{"compound": "orthorhombic YIrGa", "space_group": "Pnma", "system": "Sc incorporated on the Y sublattice, 1 in 8", "method": "r2SCAN+SOC", "remark": "doubtful: it includes the strain energy of another functional's geometry", "ΔE_sub [eV]": 0.15}
{"compound": "tetragonal CuHg2GaTe4", "space_group": "I-4", "system": "Mg incorporated on the Cu sublattice, 1 in 5", "method": "SOGGA", "remark": "doubtful", "ΔE_sub [eV]": -0.83}
{"compound": "CaPd12", "space_group": "P6/mmm", "system": "Ni substituting for Pd (10-fold site), 1 in 36", "method": "DFT-HSE06", "remark": "doubtful: it includes the strain energy of another functional's geometry", "ΔE_sub [eV]": -1.64}
{"compound": "orthorhombic Hf3Pd4Bi2Sb2", "space_group": "Fmm2", "system": "vanadium incorporated on the Hf sublattice (site 2 of 2), 1 in 9", "method": "DFT-PBEsol", "ΔE_sub [eV]": 2.25}